Calculated properties

1. PS2F in #52: r2SCAN+rVV10 shifted to the HSE06 gap index of refraction for a-polarized light (589 nm) 2.56, nb(589 nm) 2.18, n (E ∥ c, λ = 589 nm) 1.80
2. Ba2Zn2Sb2O in #194: r2SCAN+rVV10 shifted to the HSE06 gap n(E ⊥ c) at 589 nm 4.24, n (E ∥ c, λ = 589 nm) 3.15
3. NaAcS2 in #141: r2SCAN+rVV10 shifted to the HSE06 gap n(E ⊥ c) at 589 nm 2.25, n (E ∥ c, λ = 589 nm) 2.24
4. Co2InBr8 in #12: r2SCAN+U+rVV10 shifted to the HSE06 gap nb(589 nm) 1.39, n (λ = 589 nm, E at 39° to c) 1.84, index of refraction at 36° to the a-axis for a wavelength of 589 nm 2.08
5. SrIn2P2 in #11: r2SCAN+rVV10 shifted to the HSE06 gap nb(589 nm) 3.82, index of refraction at 13° to the a-axis for a wavelength of 589 nm 3.98, n (λ = 589 nm, E at 18° to c) 3.98
6. LiTlFe2Br8 in #12: r2SCAN+U+rVV10 shifted to the HSE06 gap index of refraction at 18° to the a-axis for a wavelength of 589 nm 2.11, 589 nm refractive index along an indicatrix axis inclined at 3° to b 2.13, n (λ = 589 nm, E at 10° to c) 2.18
7. LiCu2F5 in Cmcm: r2SCAN shifted to the HSE06 gap index of refraction for a-polarized light (589 nm) 1.62, nb(589 nm) 1.44, n (E ∥ c, λ = 589 nm) 1.53
8. Cs4La3USe8 in #166: r2SCAN+rVV10 shifted to the HSE06 gap n(E ⊥ c) at 589 nm 2.32, n (E ∥ c, λ = 589 nm) 2.24
9. TlErIn2Br6 in R3: r2SCAN+rVV10 shifted to the HSE06 gap n(E ⊥ c) at 589 nm 2.22, n (E ∥ c, λ = 589 nm) 2.18
10. Na4CrO5 in #79: r2SCAN shifted to the HSE06 gap n(E ⊥ c) at 589 nm 2.36, n (E ∥ c, λ = 589 nm) 1.94
11. alpha-MnMoO4-type CrVO4 in C2/m: r2SCAN+U shifted to the HSE06 gap n (λ = 589 nm, E at 30° to c) 2.25, nb(589 nm) 2.37, index of refraction at 47° to the a-axis for a wavelength of 589 nm 2.39
12. BaV13O18 in P-1: r2SCAN+U shifted to the HSE06 gap n (λ = 589 nm, E at 16° to c) 2.29, index of refraction at 33° to the a-axis for a wavelength of 589 nm 2.31, 589 nm refractive index along an indicatrix axis inclined at 54° to b 2.26
13. C12H6N4O2S in #2: r2SCAN+rVV10 shifted to the HSE06 gap index of refraction at 47° to the a-axis for a wavelength of 589 nm 1.64, n (λ = 589 nm, E at 42° to c) 2.20, index of refraction at 43° to the a-axis for a wavelength of 589 nm 2.46
14. Ba4GaON3 in Pbca: r2SCAN shifted to the HSE06 gap index of refraction for a-polarized light (589 nm) 2.52, nb(589 nm) 2.58, n (E ∥ c, λ = 589 nm) 2.53
15. Na2Au2SeS in #38: r2SCAN shifted to the HSE06 gap index of refraction for a-polarized light (589 nm) 2.77, nb(589 nm) 2.23, n (E ∥ c, λ = 589 nm) 2.48
16. CaMgP2Se6 in #146: r2SCAN+rVV10 shifted to the HSE06 gap n(E ⊥ c) at 589 nm 2.72, n (E ∥ c, λ = 589 nm) 2.37
17. Ac2TeSF2 in #164: r2SCAN shifted to the HSE06 gap with spin–orbit coupling n(E ⊥ c) at 589 nm 2.46, n (E ∥ c, λ = 589 nm) 2.51
18. MgBr2·4H2O in #14: r2SCAN+rVV10 shifted to the HSE06 gap nb(589 nm) 1.59, n (E ∥ c, λ = 589 nm) 1.65, refractive index at 589 nm normal to the bc plane 1.66
19. C4H4N2 in Pna21: r2SCAN+rVV10 shifted to the HSE06 gap index of refraction for a-polarized light (589 nm) 1.83, nb(589 nm) 1.85, n (E ∥ c, λ = 589 nm) 1.54
20. C14H14N12O6Zn in #2: r2SCAN+rVV10 shifted to the HSE06 gap 589 nm refractive index along an indicatrix axis inclined at 48° to b 1.54, 589 nm refractive index along an indicatrix axis inclined at 43° to b 1.80, index of refraction at 39° to the a-axis for a wavelength of 589 nm 2.02
21. C15H10CdO6 in #13: r2SCAN+rVV10 shifted to the HSE06 gap n (E ∥ c, λ = 589 nm) 1.61, nb(589 nm) 2.01, refractive index at 589 nm normal to the bc plane 2.13
22. FeO in #15: r2SCAN+U shifted to the HSE06 gap index of refraction at 9° to the a-axis for a wavelength of 589 nm 2.22, nb(589 nm) 2.27, n(589 nm) nearly ⊥ ab 2.29; vs experiment: FeO (Fm-3m): refractive index 2.32 (at 589 nm, approximate value)
23. FrSrAsO4 in P21/m: r2SCAN shifted to the HSE06 gap nb(589 nm) 1.67, n (λ = 589 nm, E at 39° to c) 1.68, index of refraction at 22° to the a-axis for a wavelength of 589 nm 1.70
24. Li3Hg2SbO6 in #12: r2SCAN shifted to the HSE06 gap index of refraction at 589 nm for light polarized perpendicular to the ab-plane 2.06, index of refraction for a-polarized light (589 nm) 2.17, nb(589 nm) 2.25
25. C6H4Cu2N2S2 in #40: r2SCAN+rVV10 shifted to the HSE06 gap index of refraction for a-polarized light (589 nm) 1.95, nb(589 nm) 2.07, n (E ∥ c, λ = 589 nm) 2.64
26. C28H22Cl4O4 in #2: r2SCAN+rVV10 shifted to the HSE06 gap n (λ = 589 nm, E at 17° to c) 2.32, index of refraction at 29° to the a-axis for a wavelength of 589 nm 1.03, principal refractive index at 589 nm approximately along b* 2.01
27. Tl3Ac3US8 in R-3m: r2SCAN+rVV10 shifted to the HSE06 gap n(E ⊥ c) at 589 nm 2.32, n (E ∥ c, λ = 589 nm) 2.25
28. α-TeO2 in #92: r2SCAN shifted to the HSE06 gap n(E ⊥ c) at 589 nm 2.24, n (E ∥ c, λ = 589 nm) 2.37; vs experiment: refractive index 2.332 (at 488 nm, in the basal plane), refractive index 2.159 (paratellurite, single crystal, at 6000 nm, along c)
29. C32H40N2S2 in #2: r2SCAN+rVV10 shifted to the HSE06 gap 589 nm refractive index along an indicatrix axis inclined at 41° to b 1.60, index of refraction at 36° to the a-axis for a wavelength of 589 nm 1.92, n (λ = 589 nm, E at 39° to c) 2.83
30. C13H9N3O in Cc: r2SCAN+rVV10 shifted to the HSE06 gap n (λ = 589 nm, E at 32° to c) 1.56, nb(589 nm) 1.96, index of refraction at 32° to the a-axis for a wavelength of 589 nm 3.91
31. K2BiInBr6 in R3: r2SCAN+rVV10 shifted to the HSE06 gap n(E ⊥ c) at 589 nm 2.43, n (E ∥ c, λ = 589 nm) 2.37
32. KCu(HSeO3)2Br in #13: r2SCAN shifted to the HSE06 gap refractive index at 589 nm nearly normal to the bc plane 1.75, nb(589 nm) 1.76, n (λ = 589 nm, E at 7° to c) 1.88